Computed values

Pd2RbO3 (space group R-3m), at 600 kelvin
functional: r2SCAN meta-GGA
lattice thermal conductivity: 3.2 W/(m K)
isotopically pure lattice thermal conductivity: 3.3 W/(m K)
lattice thermal conductivity in 100 nm grains: 2.8 W/(m K)
lattice thermal diffusivity: 1.5 mm²/s
isochoric heat capacity: 2.22 MJ/(m³ K)
heat capacity weighted anharmonic linewidth percent of frequency: 2.4